Computed values

Q: What does r²SCAN+rVV10 give for Sn3SbTe2 (I4mm)?
A: The electrons per atom (filled shells, Sn 5s) is 1.8, the band centre from the Fermi level (filled shells, Sn 5s) is -6.50 eV, the electrons per atom (filled shells, Sn 5p) is 2.1, the electrons per atom (filled shells, Sb 5s) is 1.7, the band centre from the Fermi level (filled shells, Sb 5s) is -9.18 eV and the electrons per atom (filled shells, Sb 5p) is 3.4.